Computed values

Ca2Bi in I4/mmm
functional: r2SCAN+rVV10
remark: without LO-TO splitting
top optical phonon: 222 cm⁻¹

CaAl2GeO6 in C2/c
functional: r²SCAN
remark: has imaginary modes; without LO-TO splitting
top optical phonon: 877 cm⁻¹

tetragonal MgCdZn2S4 in I-42m, tetragonal
functional: r²SCAN
remark: without LO-TO splitting
top optical phonon: 372 cm⁻¹

orthorhombic Cs3Ti2Br9 in Cmc2_1, orthorhombic
functional: r2SCAN+U+rVV10
remark: without LO-TO splitting
top optical phonon: 290 cm⁻¹